At the r2SCAN-D4/SMD//B3LYP-D4 with 12 explicit outer waters level, the equilibrium between [Pd(H2O)4]²⁺ + C10H12N2O8⁴⁻ and [Pd(C10H12N2O8)]²⁻ + 4 H2O in water (ligand, in any protonation state: ethylenediaminetetraacetate) (remark: the same calculation in ωB97M-V/SMD missed its lab check; the method's mean absolute error on like measurements is 2.9 log units; a structure keeps a stray imaginary mode) shows a log10 of the binding constant at 25 °C of 38.0.
According to PBE0-D3(BJ)/SMD//B3LYP-D4 with 12 explicit outer waters, the aqueous equilibrium [Zn(NH2OH)2(H2O)4]²⁺ + NH2OH ⇌ [Zn(NH2OH)3(H2O)3]²⁺ + H2O (ligand, in any protonation state: hydroxylamine) (remark: the same calculation in ωB97M-V/SMD missed its lab check; the method's mean absolute error on like measurements is 3.3 log units; a structure keeps a stray imaginary mode) has a log10 of the binding constant at 25 °C of 1.9.
According to PBE0-D3(BJ)/SMD//B3LYP-D4 with no outer waters, the aqueous equilibrium [Cu(H2O)6]²⁺ + C6H18N4 ⇌ [Cu(C6H18N4)(H2O)]²⁺ + 5 H2O (ligand, in any protonation state: triethylenetetramine) (remark: the same calculation in ωB97M-V/SMD missed its lab check; the method's mean absolute error on like measurements is 10.0 log units) has a log10 of the binding constant at 25 °C of 40.3.
According to ωB97M-V/SMD//B3LYP-D4 with no outer waters, [Sn(C3H4N2)(H2O)3]²⁺ + C3H4N2 = [Sn(C3H4N2)2(H2O)3]²⁺ (aqueous) (ligand, in any protonation state: pyrazole) (remark: this method missed its lab check; the method's mean absolute error on like measurements is 9.3 log units) has a log10 of the binding constant at 25 °C of -0.1 and a standard Gibbs energy of reaction at 25 °C of 0.3 kJ/mol.
At the PBE0-D3(BJ)/SMD//B3LYP-D4 with 12 explicit outer waters level, the complex formation equilibrium [Ru(H2O)6]³⁺ + C6H18N4 ⇄ [Ru(C6H18N4)(H2O)2]³⁺ + 4 H2O in aqueous medium (ligand, in any protonation state: triethylenetetramine) (remark: the same calculation in ωB97M-V/SMD missed its lab check; the method's mean absolute error on like measurements is 3.3 log units) shows a log10 of the binding constant at 25 °C of 41.6.
According to PBE0-D3(BJ)/SMD//B3LYP-D4 with 12 explicit outer waters, the aqueous-phase complex formation equilibrium [In(H2O)6]³⁺ + C3H6NO2⁻ ⇄ [In(C3H7NO2)(OH)(H2O)4]²⁺ + H2O (ligand, in any protonation state: L-alaninate) (remark: the same calculation in ωB97M-V/SMD missed its lab check; the method's mean absolute error on like measurements is 3.3 log units; a structure keeps a stray imaginary mode) has a log10 of the binding constant at 25 °C of 9.3.
At the LC-ωPBE-D3(BJ)/SMD//B3LYP-D4 with no outer waters level, the aqueous equilibrium [Ir(H2O)6]³⁺ + C3H3N2⁻ ⇌ [Ir(C3H4N2)(OH)(H2O)4]²⁺ + H2O (ligand, in any protonation state: pyrazole) (remark: the same calculation in ωB97M-V/SMD missed its lab check; the method's mean absolute error on like measurements is 10.4 log units) shows a log10 of the binding constant at 25 °C of 36.1.
According to PBE0-D3(BJ)/SMD//B3LYP-D4 with 12 explicit outer waters, the aqueous complexation [Al(C3H2O4)2(H2O)2]⁻ + C3H2O4²⁻ = [Al(C3H2O4)3]³⁻ + 2 H2O (ligand, in any protonation state: malonate) (remark: the same calculation in ωB97M-V/SMD missed its lab check; the method's mean absolute error on like measurements is 3.3 log units) has a log10 of the binding constant at 25 °C of -1.7.
At the r2SCAN-D4/SMD//B3LYP-D4 with 12 explicit outer waters level, the aqueous equilibrium [Ce(H2O)8]³⁺ + C2F3O2⁻ ⇌ [Ce(C2F3O2)(H2O)8]²⁺ (ligand, in any protonation state: trifluoroacetate) (remark: the same calculation in ωB97M-V/SMD missed its lab check; the method's mean absolute error on like measurements is 2.9 log units; Ce's f orbital was held fixed, which can move it by several kJ/mol) shows a log10 of the binding constant at 25 °C of 4.0.
At the PBE0-D3(BJ)/SMD//B3LYP-D4 with no outer waters level, the aqueous-phase complex formation equilibrium [Ti(H2O)6]³⁺ + C2H4NO2⁻ ⇄ [Ti(C2H5NO2)(OH)(H2O)4]²⁺ + H2O (ligand, in any protonation state: glycinate) (remark: the same calculation in ωB97M-V/SMD missed its lab check; the method's mean absolute error on like measurements is 10.0 log units) shows a log10 of the binding constant at 25 °C of 23.2.
At the r2SCAN-D4/SMD//B3LYP-D4 with no outer waters level, the aqueous equilibrium [Sr(H2O)9]²⁺ + Br⁻ ⇌ [SrBr(H2O)6]⁺ + 3 H2O (remark: the same calculation in ωB97M-V/SMD missed its lab check; the method's mean absolute error on like measurements is 10.1 log units) shows a log10 of the binding constant at 25 °C of 2.1.
According to r2SCAN-D4/SMD//B3LYP-D4 with 12 explicit outer waters, the ligand-exchange equilibrium [Mn(H2O)6]³⁺ + C5H7O2⁻ ⇄ [Mn(C5H7O2)(H2O)4]²⁺ + 2 H2O in aqueous medium (ligand, in any protonation state: acetylacetonate) (remark: the same calculation in ωB97M-V/SMD missed its lab check; the method's mean absolute error on like measurements is 2.9 log units) has a log10 of the binding constant at 25 °C of 17.9.
According to ωB97M-V/SMD//B3LYP-D4 with 12 explicit outer waters, the aqueous equilibrium [Ru(C2O4)(H2O)4] + C2O4²⁻ ⇌ [Ru(C2O4)2(H2O)2]²⁻ + 2 H2O (ligand, in any protonation state: oxalate) (remark: this method missed its lab check; the method's mean absolute error on like measurements is 2.5 log units) has a log10 of the binding constant at 25 °C of 4.5 and a standard Gibbs energy of reaction at 25 °C of -25.5 kJ/mol.
At the ωB97M-V/C-PCM//B3LYP-D4 with no outer waters level, the substitution of H2O in [Ru(H2O)6]²⁺ by Br⁻ to give [RuBr(H2O)5]⁺ in water (remark: the same calculation in ωB97M-V/SMD missed its lab check) shows a log10 of the binding constant at 25 °C of 7.1.
According to PBE0-D3(BJ)/SMD//B3LYP-D4 with no outer waters, the aqueous equilibrium [Sn(C6H4O2)(H2O)2] + C6H4O2²⁻ ⇌ [Sn(C6H4O2)2]²⁻ + 2 H2O (ligand, in any protonation state: catecholate) (remark: the same calculation in ωB97M-V/SMD missed its lab check; the method's mean absolute error on like measurements is 10.0 log units) has a log10 of the binding constant at 25 °C of 19.6.
At the r2SCAN-D4/SMD//B3LYP-D4 with 12 explicit outer waters level, the aqueous equilibrium [CoI(H2O)5]⁺ + I⁻ ⇌ [CoI2(H2O)4] + H2O (remark: the same calculation in ωB97M-V/SMD missed its lab check; the method's mean absolute error on like measurements is 2.9 log units) shows a log10 of the binding constant at 25 °C of -3.0.
According to PBE0-D3(BJ)/SMD//B3LYP-D4 with no outer waters, the aqueous-phase complex formation equilibrium [Fe(H2O)6]³⁺ + C5H10NO2S⁻ ⇄ [Fe(C5H11NO2S)(OH)(H2O)4]²⁺ + H2O (ligand, in any protonation state: L-methioninate) (remark: the same calculation in ωB97M-V/SMD missed its lab check; the method's mean absolute error on like measurements is 10.0 log units) has a log10 of the binding constant at 25 °C of 25.1.
At the r2SCAN-D4/SMD//B3LYP-D4 with 12 explicit outer waters level, the complex formation step C3H4N2 + [Cr(C3H4N2)(H2O)5]³⁺ ⇌ [Cr(C3H4N2)2(H2O)4]³⁺ + H2O in aqueous medium (ligand, in any protonation state: imidazole) (remark: the same calculation in ωB97M-V/SMD missed its lab check; the method's mean absolute error on like measurements is 2.9 log units) shows a log10 of the binding constant at 25 °C of 3.7.
At the r2SCAN-D4/SMD//B3LYP-D4 with 12 explicit outer waters level, the aqueous-phase ligand substitution step [Sn(C3H4N2)(H2O)3]²⁺ + C3H4N2 ⇄ [Sn(C3H4N2)2(H2O)2]²⁺ + H2O (ligand, in any protonation state: imidazole) (remark: the same calculation in ωB97M-V/SMD missed its lab check; the method's mean absolute error on like measurements is 2.9 log units) shows a log10 of the binding constant at 25 °C of 3.5.
According to ωB97M-V/SMD//B3LYP-D4 with 12 explicit outer waters, the substitution of H2O in [Mn(H2O)6]²⁺ by I⁻ to give [MnI(H2O)5]⁺ in water (remark: this method missed its lab check; the method's mean absolute error on like measurements is 2.5 log units) has a log10 of the binding constant at 25 °C of -1.3 and a standard Gibbs energy of reaction at 25 °C of 7.6 kJ/mol.
According to PBE0-D3(BJ)/SMD//B3LYP-D4 with 12 explicit outer waters, the aqueous-phase process [Mo(H2O)6]³⁺ + C6H5O7³⁻ → [Mo(C6H5O7)(H2O)3] + 3 H2O (ligand, in any protonation state: citrate) (remark: the same calculation in ωB97M-V/SMD missed its lab check; the method's mean absolute error on like measurements is 3.3 log units) has a log10 of the binding constant at 25 °C of 21.5.
According to ωB97M-V/SMD//B3LYP-D4 with no outer waters, the reaction [Co(H2O)6]²⁺ + C7H3NO4²⁻ ⇌ [Co(C7H3NO4)(H2O)3] + 3 H2O in aqueous solution (ligand, in any protonation state: dipicolinate) (remark: this method missed its lab check; the method's mean absolute error on like measurements is 9.3 log units) has a log10 of the binding constant at 25 °C of 18.6 and a standard Gibbs energy of reaction at 25 °C of -105.9 kJ/mol.
According to ωB97M-V/C-PCM//B3LYP-D4 with no outer waters, the reaction [Ni(H2PO4)2(H2O)4] + H2PO4⁻ ⇌ [Ni(H2PO4)3(H2O)3]⁻ + H2O in aqueous solution (ligand, in any protonation state: phosphate) (remark: the same calculation in ωB97M-V/SMD missed its lab check) has a log10 of the binding constant at 25 °C of 5.4.
According to PBE0-D3(BJ)/SMD//B3LYP-D4 with no outer waters, the aqueous equilibrium [Ag(C2H8N2)(H2O)2]⁺ + C2H8N2 ⇌ [Ag(C2H8N2)2]⁺ + 2 H2O (ligand, in any protonation state: ethylenediamine) (remark: the same calculation in ωB97M-V/SMD missed its lab check; the method's mean absolute error on like measurements is 10.0 log units) has a log10 of the binding constant at 25 °C of 7.5.
At the r2SCAN-D4/SMD//B3LYP-D4 with no outer waters level, the formation of [Rh(C2O4)(H2O)4]⁺ from [Rh(H2O)6]³⁺ and C2O4²⁻ in aqueous solution with release of 2 H2O (ligand, in any protonation state: oxalate) (remark: the same calculation in ωB97M-V/SMD missed its lab check; the method's mean absolute error on like measurements is 10.1 log units) shows a log10 of the binding constant at 25 °C of 30.2.
According to LC-ωPBE-D3(BJ)/SMD//B3LYP-D4 with no outer waters, the reaction [Co(C2H3O2)2(H2O)4] + C2H3O2⁻ ⇌ [Co(C2H3O2)3(H2O)3]⁻ + H2O in aqueous solution (ligand, in any protonation state: acetate) (remark: the same calculation in ωB97M-V/SMD missed its lab check; the method's mean absolute error on like measurements is 10.4 log units) has a log10 of the binding constant at 25 °C of 4.2.
At the r2SCAN-D4/SMD//B3LYP-D4 with no outer waters level, the formation of [Mo(C4H4O6)(H2O)3]⁺ from [Mo(H2O)6]³⁺ and C4H4O6²⁻ in aqueous solution with release of 3 H2O (ligand, in any protonation state: L-tartrate) (remark: the same calculation in ωB97M-V/SMD missed its lab check; the method's mean absolute error on like measurements is 10.1 log units) shows a log10 of the binding constant at 25 °C of 18.6.
At the LC-ωPBE-D3(BJ)/SMD//B3LYP-D4 with no outer waters level, the aqueous complexation reaction Mn(NO3)(H2O)5⁺ + NO3⁻ = Mn(NO3)2(H2O)4⁰ + H2O (ligand, in any protonation state: nitrate) (remark: the same calculation in ωB97M-V/SMD missed its lab check; the method's mean absolute error on like measurements is 10.4 log units) shows a log10 of the binding constant at 25 °C of 0.3.
According to ωB97M-V/SMD//B3LYP-D4 with no outer waters, the aqueous equilibrium [Ge(H2O)4]²⁺ + HPO4²⁻ ⇌ [Ge(H2PO4)(OH)(H2O)] + 2 H2O (ligand, in any protonation state: phosphate) (remark: this method missed its lab check; the method's mean absolute error on like measurements is 9.3 log units) has a log10 of the binding constant at 25 °C of 30.5 and a standard Gibbs energy of reaction at 25 °C of -174.1 kJ/mol.
According to ωB97M-V/SMD//B3LYP-D4 with 12 explicit outer waters, the aqueous equilibrium [Ce(H2O)9]⁴⁺ + C2H6O7P2²⁻ ⇌ [Ce(C2H6O7P2)(H2O)7]²⁺ + 2 H2O (ligand, in any protonation state: 1-hydroxyethane-1,1-diphosphonate) (remark: this method missed its lab check; the method's mean absolute error on like measurements is 2.5 log units) has a log10 of the binding constant at 25 °C of 12.3 and a standard Gibbs energy of reaction at 25 °C of -70.3 kJ/mol.
At the LC-ωPBE-D3(BJ)/SMD//B3LYP-D4 with no outer waters level, the complex formation step C6H15NO3 + [Fe(H2O)6]³⁺ ⇌ [Fe(C6H15NO3)(H2O)5]³⁺ + H2O in aqueous medium (ligand, in any protonation state: triethanolamine) (remark: the same calculation in ωB97M-V/SMD missed its lab check; the method's mean absolute error on like measurements is 10.4 log units) shows a log10 of the binding constant at 25 °C of 21.5.
At the ωB97M-V/SMD//B3LYP-D4 with 12 explicit outer waters level, the coordination of the C6H6NO6³⁻ ligand to [Cu(H2O)6]²⁺ that forms [Cu(C6H6NO6)(H2O)2]⁻ and liberates 4 H2O under aqueous conditions (ligand, in any protonation state: nitrilotriacetate) (remark: this method missed its lab check; the method's mean absolute error on like measurements is 2.5 log units) shows a log10 of the binding constant at 25 °C of 20.4 and a standard Gibbs energy of reaction at 25 °C of -116.6 kJ/mol.